Crystal, Space group, Case, Functional, Remark, Result
BaScP₂O₈, "P3̄m1, trigonal", -, vdW-DF-cx, -, V/N 15 Å^3/atom
Pb₂Sn₂SeS₃, "Cmmm, orthorhombic", uniaxial strain ∥ [001]: +0.5%, PBEsol, -, V/N 25 Å^3/atom
silver copper gallium telluride AgCu₂GaTe₄, "I4̄2m, tetragonal", (001) in-plane biaxial strain of -1%, HSE06, -, calculated bandgap 0.0 eV
sodium scandium telluride NaScTe₂, "P6₃/mmc, hexagonal", -, PBEsol, -, mh* (harmonic average over directions) 0.258 mₑ; G_Hill 16.68 GPa; isotropic Young's modulus in the Voigt–Reuss–Hill (VRH) scheme 43.27 GPa; stiffness matrix element C11 68.10 GPa; stiffness matrix element C12 21.69 GPa
β-FeSi₂, -, (010) in-plane biaxial strain of -2%, PBEsol, doubtful: two programs disagree under PBEsol, me* 4.38 mₑ
Ti2Ta2Nb2C3, C2/m, +0.75% biaxial strain in the (001) plane, r2SCAN, -, lattice parameter a 10.99 Å; cell parameter along the b axis 3.154 Å; c lattice constant 7.464 Å; volumetric mass density 9.069 g cm⁻³; average nearest-neighbor distance 2.145 Å; shortest bond length from Ta to its first coordination sphere 2.162 Å
Y-Zn-Sn compound YZnSn, "P6₃/mmc, hexagonal", -, r2SCAN, -, E_f -0.6 eV atom⁻¹
A15 Cr₃Pt, -, -, optPBE-vdW, -, E_f 0.0 eV atom⁻¹
Ba-Sr-Hg compound BaSr₂Hg₄, "Immm, orthorhombic", -, PBEsol, -, E_f -0.6 eV atom⁻¹
SrCu₃Ge₄O₁₂, "Im3̄, cubic", -, r2SCAN, -, lattice parameter a 7.273 Å; volumetric mass density 6.569 g cm⁻³; average nearest-neighbor distance 1.957 Å; shortest bond length from Sr to its first coordination sphere 2.592 Å; distance from Sr to its farthest first-shell neighbor 2.592 Å
Ti-Fe-Ir compound TiFe₄Ir, "F4̄3m, cubic", "uniaxial [001] strain of +2.4%, laterally clamped", r2SCAN, doubtful, magnetic moment per atom 1.7 μB/atom
titanium iridium oxide TiIrO₄, "I4₁md, tetragonal", -, HSE06, -, calculated bandgap 0.0 eV